PBEsol predicts that wurtz-stannite MgCu2SiS4 ((001) plane strained biaxially by +0.5%) has an E_strain of 0.411 meV/atom and an avg. in-plane stress (+ = tension) of 0.718 GPa. r2SCAN+D3(BJ) gives Cs2LiAuF6 (I4/mmm) (+6.75% shear strain between [110] and [001]) an E_strain of 4.650 meV/atom and a shearing stress (τ) of 1.303 GPa. PBEsol predicts that rhombohedral BiAlO3 ((11-20) plane strained biaxially by +0.8%) has an E_strain of 1.166 meV/atom and an avg. in-plane stress (+ = tension) of 2.089 GPa. MACE-MPA-0 (machine-learned potential) gives Sr2ScSbO6 (No. 87) ((110) plane strained biaxially by -0.8%) an E_strain of 1.729 meV/atom and an avg. in-plane stress (+ = tension) of -2.619 GPa. HSE12s+SOC gives BaCu4As2 (Cmmm) (+1.2% biaxial strain in the (100) plane) (remark: doubtful) an E_strain of 2.335 meV/atom. PET-MAD-S 1.6+D3(BJ) (machine-learned potential) predicts that ε-InSe (uniaxial strain ε = -1% along [0001]) has an E_strain of 0.320 meV/atom and a uniaxial stress σ (positive in tension) of -0.365 GPa. r²SCAN predicts that Fr2AgAsCl6 (No. 225) ((001) plane strained biaxially by +2.4%) has an E_strain of 4.047 meV/atom and an avg. in-plane stress (+ = tension) of 0.859 GPa. rev-vdW-DF2 predicts that LaPtI (P-3m1) (+1.5% biaxial strain in the (0001) plane) has an E_strain of 3.138 meV/atom and an avg. in-plane stress (+ = tension) of 1.100 GPa. GFN1-xTB (tight binding) gives GaAl5SbAs5 (No. 156) ((0001) plane strained biaxially by -3%) an E_strain of 18.41 meV/atom and an avg. in-plane stress (+ = tension) of -4.554 GPa. Stillinger-Weber (force field) gives zinc-blende CdS (+2.4% [111] uniaxial strain, lateral dimensions fixed) an E_strain of 5.356 meV/atom and a uniaxial stress σ (positive in tension) of 2.845 GPa. r²SCAN gives SiGe7 (No. 115) (-3% [110] uniaxial strain, lateral dimensions fixed) an E_strain of 8.590 meV/atom and a uniaxial stress σ (positive in tension) of -4.143 GPa. r²SCAN predicts that Sc2AlN3 (No. 71) (+3.6% [010] uniaxial strain, lateral dimensions fixed) has an E_strain of 13.19 meV/atom and a uniaxial stress σ (positive in tension) of 10.81 GPa. spline MEAM (force field) predicts that W (Im-3m) (+1.5% uniaxial strain along [110]) has an E_strain of 4.550 meV/atom and a uniaxial stress σ (positive in tension) of 5.958 GPa. r²SCAN predicts that chalcopyrite AgAlSe2 (uniaxial strain ε = +2% along [100]) has an E_strain of 1.118 meV/atom and a uniaxial stress σ (positive in tension) of 0.744 GPa. PBEsol predicts that cassiterite (SnO2) (-4.5% [110] uniaxial strain, lateral dimensions fixed) has an E_strain of 34.46 meV/atom and a uniaxial stress σ (positive in tension) of -20.73 GPa. PBEsol gives Au2SbAsS4 (No. 1) ((010) plane strained biaxially by -1%) an E_strain of 0.500 meV/atom and an avg. in-plane stress (+ = tension) of -0.335 GPa. PBEsol predicts that CuIn3Sb2Te2 (P-4m2) (-3% uniaxial strain along [100], other dimensions held) has an E_strain of 7.121 meV/atom and a uniaxial stress σ (positive in tension) of -2.465 GPa. PBEsol gives Sn6Si3Ge (No. 160) (uniaxial strain ε = +0.5% along [11-20]) an E_strain of 0.188 meV/atom and a uniaxial stress σ (positive in tension) of 0.417 GPa. rVV10 gives Hf4TiS6Se4 (No. 156) (uniaxial strain ε = +0.5% along [1-100]) an E_strain of 0.126 meV/atom and a uniaxial stress σ (positive in tension) of 0.547 GPa. r²SCAN gives Al3PAsSb (No. 156) ((11-20) plane strained biaxially by +1.6%) an E_strain of 5.788 meV/atom and an avg. in-plane stress (+ = tension) of 2.371 GPa. LDA predicts that BaSnF6 (No. 166) (uniaxial strain ε = +2% along [11-20]) has an E_strain of 1.279 meV/atom and a uniaxial stress σ (positive in tension) of 1.692 GPa. PBEsol gives MgCN2 (No. 166) (-3% [11-20] uniaxial strain, lateral dimensions fixed) an E_strain of 5.138 meV/atom and a uniaxial stress σ (positive in tension) of -4.958 GPa. r²SCAN gives Na2SrPbCl6 (No. 146) (+3.38% shear deformation between [11-20] and [1-100]) an E_strain of 0.774 meV/atom and a shearing stress (τ) of 0.258 GPa. PET-OMat-S+D3(BJ) (machine-learned potential) gives 4H-SnS2 (No. 186) (+0.75% shear deformation between [1-100] and [11-20]) an E_strain of 0.190 meV/atom and a shearing stress (τ) of 0.362 GPa. PET-MAD-S 1.6+D3(BJ) (machine-learned potential) gives Sc2InGaN4 (Cmmm) (+1.2% biaxial strain in the (100) plane) an E_strain of 4.609 meV/atom and an avg. in-plane stress (+ = tension) of 5.417 GPa. r²SCAN predicts that MgZn2In2Se6 (P1) (+2% biaxial strain in the (100) plane) has an E_strain of 4.558 meV/atom and an avg. in-plane stress (+ = tension) of 1.355 GPa. PET-OMat-S (machine-learned potential) predicts that SrRu2GeAs (No. 107) (+3% (001) biaxial strain, out-of-plane dimension fixed) has an E_strain of 26.87 meV/atom and an avg. in-plane stress (+ = tension) of 6.944 GPa. LAK gives HgTe (F-43m) (+2.4% biaxial strain in the (001) plane) an E_strain of 4.439 meV/atom and an avg. in-plane stress (+ = tension) of 0.777 GPa. r2SCAN+D4 predicts that CdGa2O4 (P-42m) (+1.2% biaxial strain in the (001) plane) has an E_strain of 1.868 meV/atom and an avg. in-plane stress (+ = tension) of 1.768 GPa. r2SCAN+rVV10 predicts that La3Tl3S3TeSe2 (No. 8) (+5.4% shear deformation between [100] and [010]) has an E_strain of 6.901 meV/atom and a shearing stress (τ) of 1.311 GPa. SevenNet-l3i5 (machine-learned potential) gives Sr3InO (No. 221) ((001) plane strained biaxially by +1%) an E_strain of 1.155 meV/atom and an avg. in-plane stress (+ = tension) of 0.632 GPa. PBEsol gives Fr2AgGaF6 (Fm-3m) (+1.5% biaxial strain in the (111) plane, other dimensions held) an E_strain of 2.535 meV/atom and an avg. in-plane stress (+ = tension) of 1.486 GPa.